Computed values

r2SCAN+rVV10 run on Sr2As(101) surface (I4/mmm, no. 139), half a layer of Sr termination above Sr and As finished: isotropic part of the surface stress tensor (positive for tension) = 1.0 N/m
r2SCAN meta-GGA run on ZrNb3(PO4)6(10-14) surface (R3, no. 146), O termination above 3 O, from the bulk band edges finished: ionization potential (IP) = 6.41 eV
HSE06 hybrid DFT run on Ba3ScBi3(001) surface (P21/c, no. 14), Ba termination above Bi, from the bulk band edges finished: electron affinity = 1.69 eV
r2SCAN meta-GGA run on iridium, diffusion of iridium-site silicon via iridium vacancies finished: E_mig for 3D diffusion = 1.70 eV, highest TS energy among impurity hops = 0.08 eV, diffusion activation energy = 3.12 eV, single-vacancy formation energy = 1.58 eV, impurity-vacancy binding energy (positive for attraction) = 0.16 eV
r2SCAN+rVV10 run on chalcopyrite zinc tin arsenide (I-42d, no. 122), Sn_Zn + Zn_Sn antisite pair, charge: 0 finished: site-exchange energy for two neighboring atoms = 0.66 eV
r2SCAN meta-GGA run on BaGe2P2(100) surface (P42mc, no. 105), half a layer of Ba termination above Ge finished: onset of empty surface states below the bulk CB edge = 0.30 eV, isotropic part of the surface stress tensor (positive for tension) = -0.6 N/m
r2SCAN with HSE06 band edges run on witherite (barium carbonate), Cl_O, Wyckoff position 4c at (0.09, 0.25, 0.6), growth conditions giving the defect its lowest formation energy finished: formation energy for EF in the middle of the band gap = 2.67 eV
r2SCAN meta-GGA run on BaZn3(BO3)2F2(0001) surface (P-3, no. 147), Zn termination above BO3, from the bulk band edges finished: electron affinity = 1.84 eV
r2SCAN meta-GGA run on Ag2TeS3(010) surface (Cc, no. 9), S termination above Ag and S finished: surface energy per unit area = 0.32 J/m²
r2SCAN meta-GGA run on NbPSe(011) surface (Immm, no. 71), Se termination above P finished: surface energy per unit area = 0.40 J/m²
r2SCAN+rVV10 run on CrTaS4 (P2/m) finished: cell volume per atom = 19.9 Å^3/atom
HSE06 hybrid DFT run on Cu2CdSnTe3S(11-1) surface (Cm, no. 8), Te termination above Sn, from the bulk band edges finished: electron affinity = 4.41 eV
r2SCAN meta-GGA run on Ti3Rh2Pt (Cmmm), (131) surface, ending in Ti3Rh2Pt over Ti3Rh2Pt finished: work function φ = 4.25 eV
HSE06 hybrid DFT run on zircon-type hafnium silicate, N_O-N_O pair (remark: the host may rearrange around N_O–N_O(+3)) finished: (3+/2+) thermodynamic transition level above the valence band edge = 1.51 eV, (3+/2+) thermodynamic transition level below the conduction band edge = 5.73 eV
r2SCAN+rVV10 run on BiAs2 (C2/m, no. 12) finished: cell volume per atom = 27.5 Å^3/atom
r2SCAN+U run on spinel manganese ferrite(100) surface, half a layer of Mn termination above 2 O finished: calculated surface band gap = 1.03 eV
r2SCAN+U run on BaFe2(SeO3)4(10-2) surface (P2/c, no. 13), half a layer of Fe termination above Se finished: vertical relaxation of surface iron (negative towards the centre of the slab) = -1.73 Å
r2SCAN+rVV10 run on K2MnP2S6(001) surface (P21/c, no. 14), 2 S termination above P, from the bulk band edges finished: electron affinity = 3.45 eV
HSE06 hybrid DFT run on La2MgZnTe5 (Cmc21, no. 36), H_i finished: (+/−) thermodynamic transition level above the valence band edge = 0.69 eV, (+/−) thermodynamic transition level below the conduction band edge = 0.68 eV
HSE06 hybrid DFT run on tin(IV) sulfite (P21/c, no. 14), Sn_i (remark: further charges may be stable) finished: (4+/3+) thermodynamic transition level above the valence band edge = 0.17 eV, (4+/3+) thermodynamic transition level below the conduction band edge = 4.21 eV, (3+/2+) thermodynamic transition level above the valence band edge = 0.23 eV, (3+/2+) thermodynamic transition level below the conduction band edge = 4.14 eV, (2+/0) thermodynamic transition level above the valence band edge = 2.11 eV, (2+/0) thermodynamic transition level below the conduction band edge = 2.26 eV
r2SCAN meta-GGA run on Sc3MgIn2 (C2/m), (010) surface, ending in Sc3MgIn2 over Sc3MgIn2 finished: isotropic part of the surface stress tensor (positive for tension) = 1.2 N/m
HSE06 hybrid DFT run on Cu2ZnSi0.5Ge0.5S4 (Pmn21, no. 31), random-alloy phase finished: separation between the VBM and the conduction-band edge close to wave vector (0, 0, 0.4) = 2.42 eV, separation between the VBM and the conduction-band edge close to wave vector (0, 0.5, 0.34) = 2.47 eV
r2SCAN meta-GGA run on C14 MoBe2(10-10) surface (P63/mmc, no. 194), 2 Be termination above 2 Be and Mo2Be and, on the other side, 2 Be termination above Mo2Be finished: avg. surface energy γs = 3.29 J/m², average of the principal surface stresses (mean of both faces, tension positive) = 2.2 N/m
HSE06 hybrid DFT run on kyanite-type Al2GeO5(100) surface, O (out of AlO2) termination above AlO (out of AlO2) and O, from the bulk band edges finished: ionization potential (IP) = 9.31 eV